a substitutional gallium impurity at the a-Ti0.50(Si,Ge)0.50-on-Si0.5Ge0.5 contact (sample 3, atomic plane 2, Si site 2, first shell of 2 Ge and 2 Si) was studied in r²SCAN, where its dopant-induced volume change equals -4.84 Å3, its residual energy E_res after removing the dopant equals 0.0025 eV and its magnitude of the residual volume change after removing the dopant equals 0.79 Å3.
the indium impurity occupying silicon site 4 in plane 4, surrounded by 4 Si, at an amorphous Ti0.50Si0.50 contact on silicon (sample 9) was studied in r²SCAN, where its dopant-induced volume change equals 6.88 Å3, its residual energy E_res after removing the dopant equals 0.0015 eV and its magnitude of the residual volume change after removing the dopant equals 0.28 Å3.
the Se impurity occupying the Si site with 2 Ti, 2 Ge and 1 Si neighbours at the interface between Si0.5Ge0.5 and amorphous Ti0.50(Si,Ge)0.50 (plane 1, site 3, wide sample 3) was studied in r²SCAN, where its dopant-induced volume change equals 7.66 Å3, its residual energy E_res after removing the dopant equals -4e-05 eV and its magnitude of the residual volume change after removing the dopant equals 0.076 Å3.
As in a void of the film (site 1, with 1 Ti, 3 Ge and 4 Si as neighbours) at a contact of amorphous Ti0.50(Si,Ge)0.50 on Si0.5Ge0.5, sample 14 was studied in r²SCAN, where its dopant-induced volume change equals 16.2 Å3, its residual energy E_res after removing the dopant equals 0.00 eV and its magnitude of the residual volume change after removing the dopant equals 0.076 Å3.